First-principles data

Within HSE06 ΔSCF, an O atom (bonded to 1 H at 0.97 Å and 3 Zr at 2.16 to 2.37 Å; bonded to the added H; 4.5 Å into the amorphous ZrO2 from the interface) at interstitial H (charge +1; 4.6 Å into the amorphous ZrO2 from the interface) in a stack of bilayer of a-ZrO₂ on top of a-SiO₂ (remark: atoms' shifts narrowly missed their lab check; one small model of the interface) is found to have an O 1s core-level shift with respect to the mean binding energy in the interior of a-ZrO₂ without the defect of 1.93 eV.

Within r2SCAN ΔSCF, an O atom (neighbours Zn at 1.98 Å (which has 5 O), In at 2.06 Å (5 O), In at 2.18 Å (5 O); 3.78 Å from the defect) at an O vacancy with one H 4.4 Å away (charge -1; as H on metal; the missing O was bonded to 3 In; the metals nearest to the vacant site are In at 1.5 Å, In at 2.2 Å, Ga at 2.5 Å, In at 2.7 Å and In at 3.5 Å) in amorphous oxide with a metal composition of In:Ga:Zn = 3:1:2 (remark: not checked against measurements; a learned potential made the glass; it may ionize in a larger cell; metals trap two of the electrons, and in HSE06 such forms are almost never as stable as charge +1; includes a lasting rearrangement of the glass; without the cell's charged background, about 0.2 eV higher per unit of positive charge) is found to have an oxygen 1s core-level binding energy minus its mean value in the film without defects of -0.89 eV.

An O atom (bonded to 1 Al at 1.76 Å and 2 In at 2.05 to 2.16 Å; 4.2 Å from the defect's centre; 2.0 Å into the amorphous InGaZnO4 from the interface) at an O vacancy with added 2 Cl (charge 0; 0.9 Å into the amorphous InGaZnO4 from the interface) in a stack of bilayer of a-Al₂O₃ on top of a-InGaZnO₄ was studied in HSE06 ΔSCF (remark: atoms' shifts narrowly missed their lab check; one small model of the interface; includes a wider rearrangement of the stack), where its ΔBE (O 1s, same atom, with defect minus without) equals 0.48 eV.

An O atom (neighbours Ga at 1.82 Å (which has 4 O), Zn at 2.02 Å (3 O), In at 2.31 Å (6 O), In at 2.42 Å (6 O); 3.15 Å from the defect) at an O vacancy holding one H (charge +1; as H on metal; the missing O was bonded to 3 In and 1 Zn; nearest metals In at 1.8 Å, Zn at 2.0 Å, In at 2.2 Å, Ga at 3.5 Å and Zn at 3.7 Å) in amorphous In-Ga-Zn oxide (In:Ga:Zn = 2:1:2) was studied in r2SCAN ΔSCF (remark: not checked against measurements; a learned potential made the glass; includes a lasting rearrangement of the glass; without the cell's charged background, about 0.2 eV higher per unit of positive charge), where its oxygen 1s core-level binding energy minus its mean value in the film without defects equals 0.25 eV.

Within PBEsol ΔSCF on r2SCAN geometries, a Ge–Ge defect pair (GeY–GeY) in cubic Y₂O₃ (space group Ia-3, #206) (charge 0, on the Y site with 6 O at 2.25 to 2.33 Å and the Y site with 6 O at 2.28 Å, atom: O with 1 Ge at 1.77 Å and 2 Y at 2.38 to 2.47 Å, 1.8 Å from the defect) (remark: such values missed their lab check) is found to have an O 1s XPS chemical shift relative to the defect-free host of 0.44 eV.

An O atom (bonded to 3 Al at 1.75 to 2.00 Å; 2.4 Å from the defect's centre; 3.0 Å into the amorphous Al2O3 from the interface) at an O vacancy with added 2 H (charge +4; 1.4 Å into the amorphous Al2O3 from the interface) in a stack of bilayer of a-Al₂O₃ on top of a-SiO₂ was studied in PBEsol ΔSCF on HSE06 geometries (remark: atoms' shifts narrowly missed their lab check; one small model of the interface; includes a wider rearrangement of the stack; an unsure alignment; the passivant doesn't stay bonded at the defect), where its ΔBE (O 1s, same atom, with defect minus without) equals 2.09 eV, its initial-state part of the defect-induced O 1s BE shift (same atom, with vs. without the defect) equals 2.08 eV and its final-state term of ΔE_B(O 1s) relative to the same atom in the defect-free model equals 0.01 eV.

Within r2SCAN ΔSCF, an O atom (neighbours Zn at 1.97 Å (which has 3 O), Zn at 2.13 Å (5 O), Zn at 2.13 Å (4 O), In at 2.17 Å (6 O), Zn at 2.50 Å (5 O); 2.51 Å from the defect) at an O vacancy with one H 2.3 Å away (charge -1; as H on metal; the missing O was bonded to 1 In and 3 Zn; the metals nearest to the vacant site are In at 1.5 Å, Zn at 1.7 Å, Zn at 1.9 Å, Zn at 2.4 Å and Zn at 3.4 Å) in a-InZnO (In:Zn = 1:1) (remark: not checked against measurements; a learned potential made the glass; it may ionize in a larger cell; metals trap two of the electrons, and in HSE06 such forms are almost never as stable as charge +1; without the cell's charged background, about 0.2 eV higher per unit of positive charge) is found to have an oxygen 1s core-level binding energy minus its mean value in the film without defects of -0.26 eV.

Within LAK ΔSCF on r2SCAN geometries, an O atom (neighbours Ga at 1.88 Å (which has 4 O), Ga at 1.93 Å (4 O), In at 2.13 Å (6 O); 1.45 Å from the defect) at an O vacancy (charge +2; the missing O was bonded to 1 In and 2 Ga; nearest metals Ga at 1.7 Å, In at 2.3 Å, Ga at 2.9 Å, Ga at 3.0 Å and In at 3.5 Å) in amorphous oxide with a metal composition of In:Ga:Zn = 3:2:1 (remark: not checked against measurements; a learned potential made the glass; without the cell's charged background, about 0.2 eV higher per unit of positive charge) is found to have an oxygen 1s core-level binding energy minus its mean value in the film without defects of 0.75 eV.

A La–O defect pair (La_Al–Oᵢ) in sapphire (Al₂O₃) (charge -2, atom: O with 4 Al at 1.86 to 1.90 Å and 4 O at 2.19 to 2.40 Å, part of the defect) was studied in PBEsol ΔSCF on r2SCAN geometries (remark: such values missed their lab check), where its O 1s XPS chemical shift relative to the defect-free host equals -2.02 eV.

Within LAK ΔSCF on r2SCAN geometries, an O atom (of a hydroxyl; neighbours Zn at 1.96 Å (which has 3 O), Zn at 2.02 Å (4 O), Zn at 2.04 Å (4 O); H at 1.026 Å; 1.03 Å from the defect) at an O vacancy holding two H (charge +2; as one H on metal and a hydroxyl; the missing O was bonded to 4 Zn; nearest metals Zn at 1.7 Å, Zn at 2.0 Å, Zn at 2.2 Å, Zn at 2.6 Å and In at 3.1 Å) in amorphous In-Zn oxide (In:Zn = 1:5) (remark: a learned potential made the glass; includes a lasting rearrangement of the glass; without the cell's charged background, about 0.2 eV higher per unit of positive charge) is found to have an oxygen 1s core-level binding energy minus its mean value in the film without defects of 1.27 eV.

An O atom (of a hydroxyl; neighbours In at 2.14 Å (which has 6 O), In at 2.40 Å (5 O); H at 0.988 Å; 0.99 Å from the defect) at an O vacancy holding two H (charge +2; as one H on metal and a hydroxyl; the missing O was bonded to 2 In and 1 Ga; nearest metals Ga at 1.8 Å, In at 2.3 Å, In at 2.4 Å, Zn at 3.4 Å and Zn at 3.7 Å) in amorphous oxide with a metal composition of In:Ga:Zn = 5:1:6 was studied in LAK ΔSCF on r2SCAN geometries (remark: a learned potential made the glass; without the cell's charged background, about 0.2 eV higher per unit of positive charge), where its oxygen 1s core-level binding energy minus its mean value in the film without defects equals 1.07 eV.

Within HSE06 ΔSCF on r2SCAN geometries, an O atom (neighbours Zn at 1.92 Å (which has 4 O), Zn at 1.95 Å (4 O), Zn at 2.05 Å (3 O), Zn at 2.05 Å (4 O); 3.59 Å from the defect) at an O vacancy holding one H (charge -1; as H on metal; the missing O was bonded to 4 Zn; nearest metals Zn at 1.9 Å, Zn at 2.0 Å, Zn at 2.1 Å, Zn at 2.2 Å and Zn at 3.4 Å) in a-GaZnO (Ga:Zn = 1:5) (remark: not checked against measurements; a learned potential made the glass; it may ionize in a larger cell; metals trap two of the electrons, and in HSE06 such forms are almost never as stable as charge +1; without the cell's charged background, about 0.2 eV higher per unit of positive charge) is found to have an oxygen 1s core-level binding energy minus its mean value in the film without defects of -0.53 eV.